First-principles data

Task: estimate the HSE06 result for As_Se in a sheet of HgTeSe2 (1 in 24).
Answer: lattice parameter a 4.049 Å, lattice parameter b 6.773 Å, out-of-plane distance between the outermost atoms 3.441 Å, average nearest-neighbor distance at the doped site 2.523 Å and per-atom area change ΔA/A_0 1.957 %

Task: estimate the r²SCAN result for LiCuIn2Se4 in I-42m.
Answer: lattice parameter a 5.871 Å and unit cell dimension c 11.74 Å

Q: What does GGA-PBEsol give for Ru3Co4Ag in P1?
A: The lattice parameter a is 2.647 Å, the lattice parameter b is 5.006 Å, the unit cell dimension c is 7.861 Å, the mass per unit volume is 10.87 g cm⁻³, the mean nearest-neighbour (NN) spacing is 2.472 Å and the average nearest-neighbor distance around Ag (CN = 12) is 2.681 Å.

Q: What does r²SCAN give for AlB2-type TaB2 in P6/mmm?
A: The lattice parameter a is 3.091 Å and the unit cell dimension c is 3.304 Å.
When TaB2 (P6/mmm) is measured, a = 3.078 Å (hexagonal).

Q: What does r²SCAN give for Cd2HgZn3Se6 in P3m1?
A: The lattice parameter a is 4.157 Å and the unit cell dimension c is 20.71 Å.

Task: estimate the r²SCAN result for wurtzite AlAs in P6_3mc.
Answer: lattice parameter a 4.004 Å and unit cell dimension c 6.587 Å

Q: What does GGA-PBEsol give for Fe3RhCo2 in P4/mmm?
A: The lattice parameter a is 2.846 Å, the unit cell dimension c is 8.634 Å, the mass per unit volume is 9.217 g cm⁻³, the mean nearest-neighbour (NN) spacing is 2.450 Å and the separation of the closest pair of atoms is 2.425 Å.

Task: estimate the r²SCAN result for PdZn7 in Fm-3m.
Answer: lattice parameter a 7.637 Å

Task: estimate the r²SCAN result for Y_Ca in Sr2CaCu2 in P4/mbm (1 in 6).
Answer: lattice parameter a 8.047 Å, unit cell dimension c 4.595 Å, avg. dopant–NN distance (4 neighbors) 3.155 Å and change in average atomic volume -0.891 %

Task: estimate the r²SCAN result for Ca_Zr in ZrO2 in Pca2_1 (12.5% Ca).
Answer: lattice parameter a 5.226 Å, lattice parameter b 5.190 Å, unit cell dimension c 5.204 Å, avg. dopant–NN distance (7 neighbors) 2.373 Å and change in average atomic volume 3.237 %

Task: estimate the GGA-PBEsol result for Cu_Mn in L21 MnCo2Sn (1 in 8).
Answer: lattice parameter a 5.896 Å, avg. dopant–NN distance (8 neighbors) 2.566 Å and change in average atomic volume -0.225 %

Q: What does r²SCAN give for N_C in Ge2Si7C in Imm2 (1 in 5)?
A: The lattice parameter a is 3.721 Å, the lattice parameter b is 3.769 Å, the unit cell dimension c is 26.37 Å, the avg. dopant–NN distance (4 neighbors) is 2.163 Å and the change in average atomic volume is 0.006 %.

Q: What does r²SCAN give for Y substituting for Nb in B-Nb2O5 in C2/c (12.5% Y)?
A: The lattice parameter a is 12.93 Å, the lattice parameter b is 4.947 Å, the unit cell dimension c is 5.711 Å, the avg. dopant–NN distance (6 neighbors) is 2.237 Å and the change in average atomic volume is 3.978 %.

Task: estimate the r²SCAN result for NaPdTl2F6 in I4/mmm.
Answer: lattice parameter a 5.947 Å and unit cell dimension c 8.847 Å

Q: What does r²SCAN give for Ir3RhAl6 in P3m1?
A: The lattice parameter a is 4.171 Å and the unit cell dimension c is 10.24 Å.

Q: What does r²SCAN give for Sb_Sn (site 4 of 4) in Ag9Cu3Sn4 in Pm (1 in 8)?
A: The lattice parameter a is 5.957 Å, the lattice parameter b is 4.680 Å, the unit cell dimension c is 10.21 Å, the avg. dopant–NN distance (12 neighbors) is 3.006 Å and the change in average atomic volume is 0.550 %.